Simulation summary

With HSE06, we obtain for U2B2O8(SeO3) in P-1 a theoretical band-gap energy of 3.57 eV.